Computed values

| Crystal | Space group | System | Method | Result | measured |
|---|---|---|---|---|---|
| Mo₃ReS₈ | #44 | +2.4% uniaxial strain along [100], other dimensions held | PBE+D3(BJ) | average nearest-neighbor distance ⟨d_NN⟩ 2.393 Å; minimum distance from Mo to its nearest neighbors 2.398 Å; first-shell Mo bond distance (max.) 2.430 Å | - |
| ScAl₃O₆ | #8 | - | DFT (PBE) | theoretical VBM–CBM gap 4.3 eV | - |
| α-Th | - | started as I4/mmm | DFT-LDA | single-crystal elastic constant C44 70.14 GPa; ν_H 0.198; speed of sound (longitudinal, polycrystalline) 3.124 km s⁻¹; aggregate shear-wave velocity V_S 1.917 km s⁻¹; Debye temperature Θ_D from the average sound velocity 203.0 K | C44 49.52 GPa (α, fcc, single crystal, 80 K), Poisson's ratio 0.27 (α), longitudinal speed of sound 2850 m/s (fcc), transverse speed of sound 1.56 km/s (polycrystal, 293 K), Debye temperature 170 K (fcc) |
| Ta₂Re₂SeTe₇ | #156 | at 3 GPa | r2SCAN+rVV10 | N(E) within ~0.4 eV of E_F 0.671 states/eV per atom | - |